Computed values

At the PBEsol level, Al3CuP2S2 [P-4m2] (in the unit cell of CuAl3P2Se2) shows a computed minimum direct band gap of 1.235 eV.
At the PBEsol level, RuV5Ge2 [P-4m2] (uniaxial strain ∥ [100]: -1.6%) shows a density of states N(E) averaged over approximately EF ± 0.2 eV of 0.548 states/eV per atom, a strain energy Es of 3.592 meV atom⁻¹ and a σ (uniaxial, tension positive) of -5.603 GPa.